First-principles data

C10H8N2O4 in P21 was studied in r²SCAN+rVV10 shifted to the HSE06 gap, where its refractive index along the b axis at 589 nm equals 1.61, its index of refraction at 36° to the a-axis for a wavelength of 589 nm equals 1.94 and its 589 nm refractive index for polarization 54° off the c-axis equals 1.97.
Within r²SCAN shifted to the HSE06 gap, orthorhombic RbRa$_2$BiO$_5$ in Immm, No. 71 is found to have a long-wavelength refractive index of 2.00, an electronic dielectric constant of 3.99, a n(589 nm) of 2.08, a long-wavelength Δn of 0.064, a birefringence value (Δn) at λ = 589 nm of 0.083 and an E$_{onset}$ (direct absorption, α = 1/μm) of 3.04 eV.
rhombohedral Zr$_3$Pd$_2$Al$_7$ in R$\bar{3}$m, No. 166 was studied in DFT-r2SCAN, where its Drude plasma frequency equals 3.08 eV, its RMS Fermi velocity equals 4.66 ×10⁵ m/s, its product of electrical resistivity ρ and carrier mean free path λ equals 26.2 ×10⁻¹⁶ Ω m², its lowest Drude plasma frequency equals 2.82 eV, its ω$_p$,max equals 3.20 eV and its electrical resistivity times electron mean free path (ρ·λ) for transport along the best axis equals 24.9 ×10⁻¹⁶ Ω m².
triclinic ZnGa$_3$ON$_3$ in P1, No. 1 was studied in r²SCAN shifted to the HSE06 gap, where its refractive index at 589 nm for light polarized along a equals 2.25, its index of refraction at 589 nm for light polarized almost perpendicular to the ac-plane equals 2.31 and its 589 nm refractive index for polarization 6° off the c-axis equals 2.32.
Within DFT-r2SCAN, cubic ErAs in Fm$\bar{3}$m, No. 225 is found to have a C$_{11}$ of 204 GPa, a C$_{12}$ of 26.9 GPa and a C$_{44}$ of 48.5 GPa.
hexagonal BaCaPt$_2$ in P$\bar{6}$m2, No. 187 was studied in DFT-r2SCAN, where its principal EFG component V$_{zz}$ at the Ba site equals 10.0 ×10²¹ V/m², its EFG asymmetry (Ba) equals 0.00, its Ba quadrupolar coupling magnitude equals 57.2 MHz, its maximum barium nuclear quadrupole resonance (NQR) frequency equals 28.6 MHz, its principal EFG component V$_{zz}$ at the Ca site equals 2.70 ×10²¹ V/m² and its EFG asymmetry (Ca) equals 0.00.
Cs2Pa3PuO12 in R-3m was studied in DFT-r2SCAN, where its formation energy per atom equals -3.2 eV/atom.
Within r²SCAN+rVV10, PdPt3S8 in R-3m is found to have a CBM effective mass of 0.41 m0.